Calculated properties

According to DFT (r2SCAN), scheelite-type GeHfO4 has a heat of formation of -2.83 eV/atom.
According to r2SCAN+D3(BJ)-ATM, CY2 electride has a density of states within about 0.2 eV of the Fermi energy of 0.767 states/eV per atom and a ⟨v_F⟩ of 2.299 10⁵ m/s.